DFT results

## LaCo2Al (space group R-3m), on the lattice of LaPd2Al
HSE12s results
DOS within ~0.2 eV of EF: 0.554 states/eV per atom
spin polarization near the Fermi level: -16.73 %
maximum atom-resolved spin moment: 2.075 Bohr magnetons